Q: What does DFT (r2SCAN) give for CaPd2Zn10 (Fmmm)?
A: The electrons per atom (filled shells, Pd 4d) is 9.6, the band centre from the Fermi level (filled shells, Pd 4d) is -3.39 eV, the electrons per atom (filled shells, Zn 3d) is 10 and the band centre from the Fermi level (filled shells, Zn 3d) is -7.60 eV.

Q: What does DFT (r2SCAN) give for AlGaPt2Ti2Li2 (P-4m2, No. 115)?
A: The electrons per atom (filled shells, Ga 4p) is 2.9, the band centre from the valence band top (filled shells, Ga 4p) is -2.55 eV, the electrons per atom (filled shells, Al 3p) is 2.8 and the band centre from the valence band top (filled shells, Al 3p) is -2.52 eV.